Computed values

Y3AgPd2Si2Ge (Amm2, #38) | r2SCAN meta-GGA | N(E) within ~0.4 eV of EF: 0.477 states/eV per atom | E_mix (ref. Y3Ag3Si2Ge and Y3Pd3Si2Ge, both P-62m): 6.220 meV per atom
Na2YTlBr6 (R3, #146), point defect Co_Tl, on 1 of 4 sublattice sites | vdW-DF-cx | calculated occupied-unoccupied gap: 0.967 eV
Ti4Ni3 (R-3, #148), point defect W_Ti (site 1 of 3), on 1 of 16 sublattice sites | GGA-PBEsol | N(E) within ~0.4 eV of EF: 1.248 states/eV per atom
YSc7N8 (Fm-3m, #225), neutral point defect V_N (next to 5 Sc and 1 Y), 32-atom supercell, elemental reference states | HSE06 hybrid DFT (remark: doubtful: it includes the strain energy of another functional's geometry) | energy of formation: 3.73 eV